Calculated properties

With DFT-r2SCAN, we obtain for the (211) surface plane of cubic Ra2Ge (No. 225) a work function of 2.26 eV.

Calculations on the (121) surface of Ba3Cu4As4 (Immm) with DFT-r2SCAN yield a work function of 3.05 eV.

With DFT-r2SCAN, we obtain for the (211) surface plane of cubic YPd3S4 (No. 223) a work function of 5.01 eV.

Calculations on the (30-31) surface of Ni3InGe2 (P6/mmm) (no spin) with DFT-r2SCAN yield a work function of 4.67 eV.

With DFT-r2SCAN, we obtain for the (10-1) surface of Zr5TiN6 (C2/m) a work function of 2.21 eV.

Calculations on the (100) surface plane of orthorhombic Cu4Te5S (No. 59) with DFT-r2SCAN yield a work function of 5.08 eV.

Calculations on the (112) surface of Zr2CuSi2 (C2/m) with DFT-r2SCAN yield a work function of 4.30 eV.

Calculations on the (10-12) surface plane of hexagonal Nb2Fe3Al (No. 194) with DFT-r2SCAN yield a work function of 3.91 eV.

With DFT-r2SCAN, we obtain for the (013) surface plane of orthorhombic HfCuSi (No. 62) a work function of 4.20 eV.

Calculations on the (112) surface plane of tetragonal CaAg6Ge2 (No. 123) with r2SCAN+rVV10 yield a work function of 4.33 eV.

With DFT-r2SCAN, we obtain for the (210) surface plane of CsCl-type FeRh a work function of 4.27 eV.

With r2SCAN+rVV10, we obtain for the (11-26) surface plane of rhombohedral Sb2AsTe (No. 166) a work function of 4.43 eV.